{"formula": "monoclinic LuMnOTe2", "sg": "C2/m", "xc": "PBEsol+SOC", "density of states within about 0.2 eV of the Fermi energy [states/eV per atom]": 0.366, "highest spin magnetic moment among all atomic sites [μB]": 3.938, "magnitude of the largest atomic orbital magnetic moment [μB]": 0.068}
{"formula": "monoclinic Cd2Ge3", "sg": "C2/m", "xc": "hybrid DFT (HSE06)", "mean atomic volume [Å³/atom]": 21.0}